{"formula": "a-InGaZnO4 (low density, 5.53 g/cc)", "case": "O atom (bonded to 1 In and 2 Ga; to 1 In, 2 Ga and 1 Zn without the defect; 3.93 Å from the defect) at interstitial H (charge -1; as H on metal; nearest metals Ga at 1.7 Å, Zn at 1.8 Å, Zn at 2.1 Å, Zn at 3.3 Å and Ga at 3.7 Å)", "xc": "r²SCAN", "remark": "not checked against measurements; a learned potential made the glass; usually not the lowest form at this charge; includes a lasting rearrangement of the glass; without the cell's charged background, about 0.2 eV higher per unit of positive charge; with the core hole its sign may differ", "initial-state O 1s binding-energy shift (relative to its element's mean in the defect-free film) [eV]": -0.05, "initial-state O 1s binding-energy shift (relative to the same atom without the defect) [eV]": -0.39}